DFT results

The (11-20) face of UBi2O6 (P-3m1) (slab thickness = 3.9 Å) was studied in HSE, where its electron affinity (EA) equals 3.1 eV. Ti6W3Co2Ni (Cmmm) was studied in PET-OMat-S (machine-learned potential), where its bulk modulus K equals 171 GPa. W3MoN4 (Pmn21) was studied in PBEsol+DMFT, where its maximum dynamically screened moment of a d shell in the paramagnetic state equals 0.125 μB, its largest instantaneous d-shell moment m_inst equals 1.704 μB and its ratio of the quasiparticle effective mass to the band mass equals 1.043. A neutral vacant germanium site in LaGeI (P-3m1) (24-atom supercell) was studied in r2SCAN+D3(BJ), where its mean outward relaxation of the nearest neighbours around the defect equals -0.166 Å and its largest displacement magnitude among host-lattice atoms equals 0.167 Å. Within BEEF-vdW, FeRuCo4Ga8 (P4/mmm) (remark: doubtful: it includes the strain energy of another functional's geometry) is found to have a ΔEf of -0.2 eV atom⁻¹. A neutral vacant nickel site (next to 8 Al, 5 Ni and 1 Pt) in PtNi3Al4 (I4/mmm) (32-atom supercell) was studied in GGA-PBEsol, where its electronic DOS in a window of about ±0.4 eV centered on the Fermi energy equals 0.426 states/eV per atom. Within r²SCAN, Se substituting for I (next to 2 Ga, 3 K and 1 Na) in K2NaGaI4 (P2/m) (6.25% Se) is found to have an a-axis lattice constant of 8.261 Å, a b-axis lattice constant of 4.796 Å, a c of 8.335 Å, an average of the 6 shortest interatomic distances from the doping site of 3.164 Å and an atomic volume change ΔΩ/Ω0 of -2.032 %. Within r²SCAN, Pt8Au (Immm) is found to have an a-axis lattice constant of 2.791 Å, a b-axis lattice constant of 8.438 Å, a c of 11.88 Å, a mass density of 20.86 g/cm^3, a nearest-neighbor distance averaged over all atoms of 2.782 Å and an average nearest-neighbor distance around Pt (CN = 12) of 2.800 Å. A neutral vacant oxygen site (site 3 of 4) in HBiSe2O6 (Cmc21) (60-atom supercell) was studied in LC-ωPBE, where its theoretical largest energy gap near the Fermi level equals 8.594 eV and its theoretical energy of the lowest unoccupied state relative to the highest occupied state equals 8.594 eV. W substituting for Mo (site 1 of 4) in NbMo7 (P4/mmm) (1 in 28) was studied in HSE, where its substitution energy E_sub equals 0.0 eV. A neutral vacant gallium site (site 4 of 6) in Ga3PAs2 (P3m1) (36-atom supercell) was studied in r2SCAN+D3(BJ) (remark: doubtful: a missing or small moment may come from starting with too little spin, or none), where its theoretical largest energy gap near the Fermi level equals 0.793 eV and its theoretical energy of the lowest unoccupied state relative to the highest occupied state equals 0.000 eV. CdMg2S2Se (Cm) was studied in GLLB-SC, where its electron band mass equals 0.23 m₀. Within rev-vdW-DF2, Ta4Mo3 (R3m) is found to have a theoretical band-gap energy of 0.0 eV. Within GGA-PBEsol, the (101) face of Lu2BiO2 (I4/mmm) (slab thickness = 3.6 Å) (remark: doubtful) is found to have a vacuum work function of 3.7 eV. MgTa2Se2S2 (Pnnm) was studied in MS2 (remark: doubtful), where its electron band mass equals 0.68 m₀. Within WC, W substituting for Co in Co (Fm-3m) (1 in 27) (remark: doubtful) is found to have a net spin magnetization integrated over the cell of 37.67 μB.